According to rev-vdW-DF2 + harmonic transition-state theory, B diffusing outward at the Rh(110) surface (boron at 1.6 atoms/nm², resurfacing from the most favorable site at most 2.15 Å deep to the most favorable surface site) (remark: not checked against measurements; a host atom moved far off its site) has a rate constant at 200 °C expressed as log₁₀(k/s⁻¹) of 10.8, a rate constant at 300 °C expressed as log₁₀(k/s⁻¹) of 11.2 and a rate constant at 400 °C expressed as log₁₀(k/s⁻¹) of 11.4.